DFT results

## surface step CpIr(cod)* → CpIr(cyclo[CCH₂CH₂CHCHCH₂CH₂CH])* + H* on the Ir(211) surface, cod: 1,5-cyclooctadiene
rev-vdW-DF2 results
remark: this method puts whole depositions too far uphill; an adsorbate's ring lies on the surface, and has nearly left its metal
reaction energy (each species adsorbed separately): -1.39 eV

## reaction Rh(EtCp)(cod)* + O* → Rh(EtCp)* + cyclo[CH(O)CH2CH2CHCHCH2CH2CH]* on Rh(100), cod: 1,5-cyclooctadiene
rev-vdW-DF2 results
remark: this method puts whole depositions too far uphill; an adsorbed state has a lower form, perhaps behind a barrier
reaction energy (each species adsorbed separately): -1.58 eV

## surface reaction Al(CH₃)₂Cl(ads) + RuCl₄(ads) → Al(CH₃)₂Cl₂(ads) + RuCl₃(ads) on Al/Ru-terminated RuAl(110)
rev-vdW-DF2 results
remark: this method puts whole depositions too far uphill; a bond is so stretched that an adsorbate may be little more than its pieces
reaction energy (each species adsorbed separately): 0.60 eV

## reaction HfH(cyclo[CCHCHCHCH])Cp(NH)* → HfH(cyclo[CCHCHCHCH])(NH)* + (Cp)* on Hf/N-terminated HfN(100)
r2SCAN+rVV10//rev-vdW-DF2 results
remark: this method puts whole depositions too far uphill
reaction energy (each species adsorbed separately): 0.04 eV

## formation of Ni(NO)* and cyclo[CCHCHCHCH]* from Ni(cyclo[CCHCHCHCH])(NO)* on the Ni₂Al₃(101̄1) surface terminated by Al atoms
r2SCAN+rVV10//rev-vdW-DF2 results
remark: this method puts whole depositions too far uphill; a ligand is bound by another atom than usual
reaction energy (each species adsorbed separately): -0.36 eV

## N(CH₃)₂* → CH₃NCH₂* + H* on Al/Cu-terminated θ-CuAl₂(101)
rev-vdW-DF2 results
remark: not checked against measurements
reaction energy (each species adsorbed separately): 0.49 eV